Calculated properties

reduced-density amorphous InGaZnO4 (ρ = 4.75 g cm⁻³), In atom (bonded to 6 O; 3.09 Å from the defect) at interstitial H (charge +1; as a hydroxyl; nearest metals Zn at 2.3 Å, Zn at 2.4 Å, In at 2.6 Å, Zn at 2.7 Å and Ga at 2.9 Å) by r2SCAN (remark: not checked against measurements; a learned potential made the glass; without the cell's charged background, about 0.2 eV higher per unit of positive charge; with the core hole its sign may differ) -> initial-state In 1s binding-energy shift (relative to its element's mean in the defect-free film) 0.29 eV, initial-state In 1s binding-energy shift (relative to the same atom without the defect) 0.08 eV